Computed values

[DFT (PBEsol)] an uncharged 180° domain wall in an SnS-type monolayer of Pb2STe (Pb and S above, Pb and Te below), started on a row with an upper metal, two walls per 10 cells (remark: not checked against measurements; the wall may be at a saddle, and functionals differ widely): wall energy (negative if stripes are preferred) = 16.03 meV/Å, wall width (from the steepest gradient between rows) = 8.2 Å, peak polar displacement between the walls as a share of the uniform layer's = 1.04
[DFT-LDA] an uncharged 180° domain wall in an SnS-type monolayer of SiSe, started between two rows, two walls per 10 cells (remark: not checked against measurements; the walls overlap; the gap closes, so it's sensitive to the k-mesh; the wall may be at a saddle, and functionals differ widely): wall energy (negative if stripes are preferred) = 58.61 meV/Å
[r2SCAN+rVV10] uncharged 180° DW in SnS-type PbGeSe2 monolayer (top sublayer Ge/Se, bottom sublayer Pb/Se), wall seeded at an upper-metal atomic row, 2 walls per 10 cells (remark: not checked against measurements; the wall may be at a saddle, and functionals differ widely): wall energy (negative if stripes are preferred) = 72.02 meV/Å, wall width (from the steepest gradient between rows) = 6.2 Å, peak polar displacement between the walls as a share of the uniform layer's = 1.16